DFT results

Formula, Space group, Functional, K0 [GPa]
GeMgN2, R-3m, PET-OMAD-S (machine-learned potential), 193
Ga2MgSe4, P-42m, PBEsol, 41
AgHfZr, I4mm, PET-OMat-S (machine-learned potential), 101
CuMgRuSn, F-43m, BEEF-vdW, 113
Al4As2NP, P3m1, PBEsol, 88
AlAs5In4, Imm2, PET-MAD-S 1.6 (machine-learned potential), 58
NNi3Pt, Pm-3m, MACE-MPA-0 (machine-learned potential), 219
Ag2PdTi3, P4/mmm, PBEsol, 141
AlGaY, P-6m2, PET-OMat-S (machine-learned potential), 68
Ba4S2SeTe, Pmmm, MACE-MPA-0 (machine-learned potential), 40
Cd2HgS2Se, P1, r2SCAN+D3(BJ), 36
Al2Ti3Zn, Cmmm, PBEsol, 120
GePt4Si3, Pm, PET-OMAD-S (machine-learned potential), 180
CaNRhSi, P4/nmm, PET-OMAD-S (machine-learned potential), 120
Ba2NaSr, P4mm, PET-MAD-S 1.6 (machine-learned potential), 8
AgAlSc, Amm2, PET-OMat-S (machine-learned potential), 81
HgMg3S6Zn2, P3m1, PET-OMat-S (machine-learned potential), 58
Ga2S2Te, Cc, PBEsol, 28
AlBa4Zn, P4/mmm, PBEsol, 15
YMnPb, P63/mmc, HSE06, 59
As10Cu4Sn, R3m, PBEsol, 31
Mo2NiRh, Cmmm, PET-OMat-S (machine-learned potential), 243
Cs2CdCl3I, I4mm, PET-MAD-S 1.6 (machine-learned potential), 16
Mg2BN2I, C2/c, B3LYP, 67